First-principles data

Within transition-state theory on ωB97M-V//r2SCAN+rVV10, the reaction Hf(NMe2)4 → HfC8H24N4(H)* (in which the surface's O-H bond parts, with what it took from the surface in brackets; Hf(NMe2)4 = tetrakis(dimethylamido)hafnium) at a full inhibitor layer of 2,2,6,6-tetramethyl-3,5-heptanedione (enol) (bound by Hthd + OH* → C11H19O2* + H2O; 1.7 per nm²) on a-HfO2 with a surface OH coverage of 6.7 per nm² (1.19 nm² surface unit cell, gas-phase pressure of 10 Pa) (remark: not checked against measurements; one patch of a glass that a learned potential made; with estimated vibrations) is found to have an Arrhenius activation energy referenced to the adsorbed state at 250 °C of 1.52 eV, a base-10 logarithm of the unimolecular rate constant from the adsorbed state in s⁻¹ at 250 °C of -4.7, a log10 kr (reverse reaction, kr in s⁻¹) at 250 °C of 2.1 and a log10(r_fwd / s⁻¹) per site at 250 °C, reverse reaction neglected of -13.5.
Within ωB97M-V//PBE0-D3(BJ), the gas-phase reaction BiH2(OMe) → BiH + MeOH (remark: not checked against measurements; spin-orbit coupling is treated only roughly) is found to have a reaction enthalpy change, ΔH_rxn (298 K) of -0.2 kJ/mol, a reaction Gibbs free energy at 298 K and 1 bar of -40 kJ/mol, a reaction Gibbs free energy at 500 K and 1 bar of -67 kJ/mol and a reaction Gibbs free energy at 700 K and 1 bar of -94 kJ/mol.
an adatom of Cl on free-standing monolayer antimonene (buckled honeycomb) was studied in r2SCAN+rVV10 + SOC (remark: such values missed their lab check), where its E(+1/0) - E_VBM equals -0.21 eV, its E_CBM - E(+1/0) equals 1.44 eV, its absolute (+1/0) transition level (vacuum level = 0) equals -5.01 eV, its E(0/-1) - E_VBM equals 0.37 eV, its E_CBM - E(0/-1) equals 0.86 eV and its absolute (0/-1) transition level (vacuum level = 0) equals -4.43 eV.
Within transition-state theory with Eckart tunneling on PW6B95-D3(BJ)//ωB97X-D3(BJ), the reaction of TaCl5 with HCOOH to form Ta(HCOO)Cl4 and HCl in the gas phase (remark: the same calculation in ωB97M-V missed its lab check on rates) is found to have a log10(k∞/cm³ molecule⁻¹ s⁻¹) at 100 °C of -13.9, a log10(k∞/cm³ molecule⁻¹ s⁻¹) at 200 °C of -13.7, a log10(k∞/cm³ molecule⁻¹ s⁻¹) at 300 °C of -13.6 and a log10(k∞/cm³ molecule⁻¹ s⁻¹) at 400 °C of -13.5.